First-principles data

formula  space group  system  method  remark  result
Ag$_{3}$Cu (100)  P4/nmm  8.5 Å thick layer  PBEsol  -  work function 4.4 eV
Hf$_{4}$V$_{4}$Si$_{3}$Ge  Amm2  -  r2SCAN  -  atomic volume 16 Å³ per atom
Sc$_{2}$SnN (11$\bar{2}$0)  R$\bar{3}$m  6.5 Å thick layer  r2SCAN+D3(BJ)  -  surface energy σ 1.8 J m⁻²
WSi2C3  Imm2  (100) surface, 9.1 Å film  EV93  -  average DOS within approximately ±0.2 eV of the Fermi level 0.277 states/eV per atom
GeO  Pca2$_{1}$  nanosheet, 1-layer  r2SCAN+rVV10  -  conduction band minimum below the vacuum level 2.5 eV
Ca$_{2}$GaAl$_{2}$ (010)  C2/m  4.5 Å thick layer  r2SCAN+SOC  -  work function 3.2 eV
CuPd$_{5}$Au$_{6}$In$_{4}$  Fmmm  -  BLYP  doubtful  average DOS within approximately ±0.4 eV of the Fermi level 0.356 states/eV per atom
BaInBi  P3m1  -  r2SCAN  -  length of lattice vector a 4.901 Å; lattice constant c 5.481 Å; ρ$_{calc}$ 6.716 g/cm3; average nearest-neighbor distance ⟨d$_{NN}$⟩ 3.223 Å; mean interatomic distance between indium and its 6 nearest neighbouring atoms 3.293 Å